Simulation summary

[PBEsol] HfTaO4 (P4/mmm): V/N = 10.3 Å^3/atom